Computed values

crystal; space group; case; theory; remark; isotropic hyperfine constant a_iso of ¹³⁹La [MHz]; b(¹³⁹La) (A∥ = a_iso + 2b) [MHz]
hexagonal La2O3; P-3m1; Zn on La's site, charge +2, spin 3/2, about C3v symmetry, nucleus: La with 7 O at 2.34 to 2.76 Å, 2.75 Å from the atom with the most spin, mean of 3 alike; HSE06; "a lower, rearranged state exists; the ground state is unsure; the isotropic part lacks core polarization"; -7.83; 0.62